First-principles data

compound & case & functional & remark & log10 γ (reaction probability per gas-phase collision with the surface, no blocking by the layer, 300 °C) \\
\hline
reaction N2H4* → 2 NH2* on Ir(111) precovered with 1.9 hfac per nm² & 1.61 nm² cell, hfac: hexafluoroacetylacetonate & harmonic transition-state theory on RPBE//rev-vdW-DF2 & the barrier may be too low, as DFT didn't follow the whole path; any barrier to entering the layer is left out & -1.2 \\